Simulation summary

We ran r²SCAN on triclinic Pt6Cu8SnPb (P-1, No. 2) (-1.5% biaxial strain in the (001) plane) and found that its longest distance from Pt to its first shell of neighbours is 2.854 Å and its strain normal to the (001) plane is 1.724 %.

When orthorhombic CoPd4In (Cmmm, No. 65) is calculated with r²SCAN, the density of states within about 0.2 eV of the Fermi level is 0.392 states/eV per atom, the spin polarisation near the Fermi level is -17.46 %, the shear modulus (Hill average) is 50.16 GPa, the Young's modulus (Hill average) is 136.3 GPa, the largest spin moment on one atom is 2.211 μB and the Poisson's ratio (Hill average) is 0.359.

We ran r²SCAN on LaAuS2 (Pc) and found that its energy of formation is -1.6 eV/atom.

We ran r²SCAN on cubic ZrPdAuIn (F-43m, No. 216) (+2% biaxial strain in the (111) plane) and found that its calculated band gap is 0.0 eV.

We ran PET-MAD-S 1.6 (machine-learned potential) on monoclinic SnBiTe3 (P2_1/m, No. 11) (remark: without LO-TO splitting) and found that its top optical phonon is 165 cm-1.

We ran HSE06+D3 on rhombohedral C3H12AlN (R3m, No. 160) (+1.2% biaxial strain in the (11-20) plane) and found that its calculated smallest direct gap is 6.798 eV, its hole mass (harmonic mean over directions) is 3.487 m_e, its energy relative to the unstrained cell is -0.045 meV/atom and its mean in-plane stress, positive in tension is 0.113 GPa.

We ran PET-OMat-S (machine-learned potential) on tetragonal Cu2NiSn (P4/nmm, No. 129) (remark: without LO-TO splitting) and found that its top optical phonon is 218 cm-1.

When rhombohedral NaBrF2 (R-3m, No. 166) (-3.6% biaxial strain in the (0001) plane, other dimensions held) is calculated with DD-RSH-CAM, the calculated smallest direct gap is 5.690 eV and the median energy of the optical transitions is 14.52 eV.

We ran HSE on rhombohedral Mn3Sn2S2 (R-3m, No. 166) and found that its calculated band gap is 0.0 eV.

We ran LDA on In3BNAs3 (R3m) and found that its density of states within about 0.2 eV of the Fermi level is 0.182 states/eV per atom.

When monoclinic Ti2NbSnS8 (P2/m, No. 10) (on the lattice of Hf2NbSnS8) is calculated with BEEF-vdW, the density of states within about 0.4 eV of the Fermi level is 0.375 states/eV per atom.

We ran HSE on tetragonal barium lithium orthosilicate (I-42m, No. 121) (+1% biaxial strain in the (100) plane) and found that its calculated smallest direct gap is 6.429 eV and its median energy of the optical transitions is 12.62 eV.